DFT results

According to r²SCAN, Mg on Sc's site next to a vacancy of O in cubic Sc2O3 (Ia-3) (charge +1, on the Sc site with 6 O at 2.08 to 2.16 Å, atom: Sc with 5 O at 1.97 to 2.10 Å, 2.3 Å from the defect) has a net Bader charge on Sc in the ground state of 2.03 e and a defect-induced change in the Bader charge on scandium of -0.05 e.
At the r2SCAN on HSE06 geometries level, the O–Si complex (O(i)–Si(Zr)) in monoclinic zirconia (P21/c, No. 14) (charge +1, spin 1/2, about C1 symmetry, nucleus: O with 1 O at 1.32 Å, 1 Si at 1.85 Å and 1 Zr at 2.71 Å, part of the defect and with the most spin) shows an atomic spin population (Voronoi partitioning) of 0.486 electrons.
At the LAK on r2SCAN geometries level, an H atom (neighbours In at 1.76 Å (which has 3 O), In at 2.37 Å (4 O); nearest O at 2.40 and 2.79 Å) at an O vacancy holding one H (charge 0; as H on metal; the missing O was bonded to 3 In; nearest metals In at 2.2 Å, In at 2.3 Å, In at 2.4 Å, Zn at 3.2 Å and In at 3.7 Å) in reduced-density amorphous InGaZnO4 (ρ = 4.75 g cm⁻³) (remark: not checked against measurements; a learned potential made the glass; it may ionize in a larger cell; this form is never the stable one in HSE06) shows a one-third of the trace of the ¹H hyperfine tensor of 15.8 MHz, a principal hyperfine parameter A_ii of ¹H (smallest in magnitude) of 13.8 MHz, an intermediate-magnitude principal value of the ¹H hyperfine tensor of 15.0 MHz and a strongest principal hyperfine coupling to the hydrogen-1 nucleus of 18.7 MHz.
At the HSE06 on r2SCAN geometries level, an O atom (bonded to 2 In and 2 Zn at 1.93 to 2.30 Å) in a-In–Ga–Zn–O with cation ratio In:Ga:Zn = 5:1:3 (defect-free, quenched sample 6) (remark: such values missed their lab check; a learned potential made the glass) shows an electric quadrupole coupling constant C_Q of the O-17 nucleus of 2.75 MHz.
At the HSE06 + transition-state theory with a kT/h prefactor level, silicon dangling bond with two Si neighbors and one O neighbor, near the interface between Si(001) and SiO2 (1.2 Å into the Si from interface 1, total charge 0, reaction: Si-F + H2O → Si-OH + HF) (remark: one path at one site in one model; an end point may not be fully relaxed; not checked against measurements) shows a log₁₀ of the forward reaction rate (s⁻¹) including zero-point energy at 125 °C of -5.9, a log₁₀ of the forward reaction rate (s⁻¹) including zero-point energy at 400 °C of 2.0, a log10(k_reverse [s⁻¹]) at 125 °C, incl. ZPE of -0.1 and a log10(k_reverse [s⁻¹]) at 400 °C, incl. ZPE of 5.5.
At the r²SCAN level, a free-standing wire, 1.07 nm across and running along [110], of purple plague (AuAl2) (Fm-3m, No. 225) (21 atoms per repeat, as Al14Au7, 300 K, current along the wire) (remark: not checked against measurements; partly reconstructed from the ideal cut) shows a ballistic conductance for a Fermi level shift of -0.2 eV of 6.44 G₀, a ballistic conductance for a Fermi level shift of -0.1 eV of 7.11 G₀, a ballistic conductance for a Fermi level shift of +0.1 eV of 6.69 G₀ and a ballistic conductance for a Fermi level shift of +0.2 eV of 7.43 G₀.
According to rev-vdW-DF2, the band of the bend of OH bonded to two Hf and Mo (the higher in wavenumber of 2 such; one mode per cell) at the reacting site after the step N-H* + MoO2Cl2 → N-MoO2Cl* + HCl on monoclinic HfO2(001) after amination, bearing bridging NH2 at 3.8 nm⁻² and bridging OH at 3.8 nm⁻² (1.1 nm² cell) (remark: such values missed their lab check in r2SCAN+rVV10; the product may have lower forms) has a harmonic frequency ω of 930 cm⁻¹.
At the r²SCAN level, a Zn atom (bonded to 4 O at 1.89 to 1.99 Å) in amorphous In-Ga-Zn oxide (In:Ga:Zn = 2:1:2) (defect-free, quenched sample 7) (remark: such values missed their lab check; a learned potential made the glass) shows a ⁶⁷Zn NMR quadrupolar coupling parameter C_Q of -15.6 MHz and an electric field gradient asymmetry parameter of 0.71.
At the rev-vdW-DF2 level, a single Cr adatom on monolayer MoSe2 (remark: the same calculation in r2SCAN+rVV10 missed its lab check on metal adatoms; a closer site of lower spin may have been missed) shows an adsorption energy referenced to the isolated gas-phase atom (negative if bound) of -1.143 eV.
At the RPBE on rescaled rev-vdW-DF2 geometries level, subsurface interstitial Cl under the W(100) surface (1.2 Cl atoms/nm², most stable site 2.15 to 4.3 Å deep) (remark: the same calculation in rev-vdW-DF2 missed its lab check on pure metals) shows a ΔE_abs = E(host + Cl) + ½ E(H2, gas) − E(host) − E(HCl, gas) of 8.76 eV and an energy relative to the Cl adatom of 10.73 eV.
According to RPBE on rescaled r2SCAN geometries, I trapped at a vacancy of Si in NiSi (Pnma) (I next to 6 Ni and 3 Si) (remark: not checked against measurements; the lowest interstitial has a host atom off its site, which may take a high barrier to reach; the small cell strains the interstitial, raising its energy) has a binding energy of interstitial iodine to the vacancy excluding ZPE (positive for attraction) of 3.95 eV and an energy released when the vacancy captures an interstitial I atom (positive if exothermic, with r²SCAN zero-point correction) of 3.95 eV.
According to HISS, a C vacancy near the SiO2/SiC (4H) interface on the polar faces, structure model 3 (1.2 Å into the 4H-SiC from interface 1, the Si face, (0001), of 4H-SiC against SiO2, at a site bonded to 4 Si) (remark: one site in one model; the same calculation in HSE06 missed its lab check) has an E_t − E_v (0/-1), 4H-SiC of 3.22 eV.